DFT-r2SCAN gives SnGe3Si10 (R3m) a density of states N(E) averaged over approximately EF ± 0.4 eV of 0.073 states/eV per atom.
AM05 predicts that HfZr2NbN4 (P4/mmm) has a density of states N(E) averaged over approximately EF ± 0.4 eV of 0.332 states/eV per atom.
HISS+SOC predicts that neutral Va_Si (site 2 of 4) in TaSi2C3 (Cm) (36-atom cell) has a density of states N(E) averaged over approximately EF ± 0.4 eV of 0.122 states/eV per atom.
DFT-r2SCAN predicts that VIr5 (Amm2) has a density of states N(E) averaged over approximately EF ± 0.4 eV of 0.846 states/eV per atom.
DFT-PBEsol gives Al substituting for Fe (site 3 of 3) in MnFe2Pt2Ni (P4/mmm) (1 in 16) (remark: not the ground state) a density of states N(E) averaged over approximately EF ± 0.4 eV of 0.998 states/eV per atom, a spin polarisation in the vicinity of the Fermi level of -31.27 %, a net spin magnetization integrated over the cell of 78.97 μB and a max. atomic spin moment ms of 3.247 μB.
DFT-PBEsol gives Hf_Zr (12-fold site) in Zr3Cu4Si4 (C2/m) (1 in 9) a density of states N(E) averaged over approximately EF ± 0.4 eV of 0.418 states/eV per atom.
DFT-HSE06 predicts that Mo substituting for Zr in LaZrN2 (R-3m) (1 in 7) has a density of states N(E) averaged over approximately EF ± 0.4 eV of 0.224 states/eV per atom.
DFT-r2SCAN predicts that Sn4P7N (R3) has a density of states N(E) averaged over approximately EF ± 0.4 eV of 0.208 states/eV per atom.
vdW-DF-C09 gives Pb_In in InAu2Bi (Pmmn) (1 in 8) a density of states N(E) averaged over approximately EF ± 0.4 eV of 0.389 states/eV per atom.
DFT-PBEsol predicts that I substituting for Se (site 3 of 5) in Ti3Se5 (P-1) (1 in 20) has a density of states N(E) averaged over approximately EF ± 0.4 eV of 0.599 states/eV per atom.
mBEEF gives neutral Va_Sr (site 3 of 3) in Sr7Au3 (P63mc) (40-atom cell) a density of states N(E) averaged over approximately EF ± 0.4 eV of 0.758 states/eV per atom.
optB88-vdW gives N substituting for C (next to 6 Nb) in TiNbCAs (P-3m1) (1 in 8) a density of states N(E) averaged over approximately EF ± 0.4 eV of 0.313 states/eV per atom.